Simulation summary

At the r2SCAN, from the optical spectrum level, Rh3Se8 [R-3] shows a plasma energy of the free electrons of 2.36 eV.
At the hybrid DFT (HSE06) level, triclinic nickel metavanadate shows a free path beyond which half of the heat is carried at 300 K by the Boltzmann equation in HSE06 of 24.4 nm, a share of the heat-carrying phonons' scattering that is by four-phonon collisions at 300 K by the Boltzmann equation in HSE06 of 7.9 % and a rise in the lattice thermal conductivity in HSE06 at 300 K with one isotope of each element of 0.3 %.
According to DFT (r2SCAN), tetragonal Ga2GeTe [No. 122] has a density of 5.32 g/cm³, an energy above competing phases of -19 meV/atom and a cohesive energy of 3.20 eV/atom.
At the DFT (r2SCAN) level, ε-Ag3Sn [No. 59] shows a magnetic moment of 0.00 μB per atom.